crystal	case	theory	remark	activation barrier from the separately adsorbed reactants [eV]
reaction Mo(acac)2* + O* → Mo(acac)* + CH3C(O)2CHC(CH3)O* on Mo(110)	acac: acetylacetonate	rev-vdW-DF2	this method missed its lab check; the saddle has no imaginary mode on a rigid slab; the saddle is only one stage's, and another may be higher; DFT didn't follow the whole path	2.91
the reaction CH2CH* + O* → C2H2* + OH* on Ru(0001)	-	RPBE//rev-vdW-DF2	-	1.37